DFT results

Crystal, Space group, Functional, Dense-line contrast of the mask [%], Mask-induced best-focus difference between two pitches [nm]
cubic PdAg7, "Fm-3m, #225", "Meep, on r²SCAN", 95.8, 11.3
cubic TiW7, "Im-3m, #229", "Meep, on r²SCAN", 90.2, 11.4
Sr2CuFeO3S, P4/nmm, "Meep, on r²SCAN with the gap of HSE06", 100, 13.7
Tb2CoOs3, R-3m, "Meep, on r²SCAN", 94.0, 8.4
monoclinic Ho2Al3Si2, "C2/m, #12", "Meep, on r²SCAN", 91.8, 13.7
YScO2, R-3m, "Meep, on r²SCAN", 99.9, 13.9
orthorhombic Ti3Mo3B4, "Amm2, #38", "Meep, on r²SCAN", 93.6, 7.5
orthorhombic YGe2, "Cmcm, #63", "Meep, on r²SCAN", 92.0, 10.8
rhombohedral HfZrCO, "R3m, #160", "Meep, on r²SCAN", 99.8, 9.5
monoclinic La2Ru2Si2C, "C2/m, #12", "Meep, on r²SCAN", 95.4, 6.2
Y6Ir2O, P21/c, "Meep, on r²SCAN", 95.3, 8.2
SrPdCuAl5, P4mm, "Meep, on r²SCAN", 93.9, 15.4
Lu2Ni12As7, P-6, "Meep, on r²SCAN", 97.4, 5.9
Hf2AsTe2, R-3m, "Meep, on r²SCAN", 96.4, 5.9
rhombohedral Fe6CoGe, "R-3m, #166", "Meep, on r²SCAN", 95.7, 7.4
orthorhombic Er2NiGe, "Amm2, #38", "Meep, on r²SCAN", 94.8, 8.0